| crystal | space group | case | functional | remark | result |
|---|---|---|---|---|---|
| PtCoGe | No. 156 | (11-20)-oriented surface, 6.1 Å slab | DFT-PBEsol | - | magnetic moment per atom 0.48 μ_B/atom |
| BeY3CrS7 | No. 173 | point defect V_S[0] (site 3 of 3), 24-site supercell | SCAN0 | not the ground state; doubtful | calculated maximum bandgap in the neighbourhood of the Fermi energy 2.491 eV |
| Ti5GaSb2 | No. 140 | - | PET-OMat-S (machine-learned potential) | - | arithmetic mean of the Voigt and Reuss shear moduli 59.51 GPa; Hill-averaged Young's modulus 152.3 GPa; elastic tensor component C11 219.4 GPa; elastic tensor component C12 84.61 GPa; elastic tensor component C13 62.21 GPa; elastic tensor component C33 188.1 GPa |
| TaV3Te8 | No. 187 | neutral interstitial vanadium, 36-site supercell | rVV10 | doubtful | spin polarisation near the Fermi level 3.34 %; cell spin magnetic moment 5.435 μB |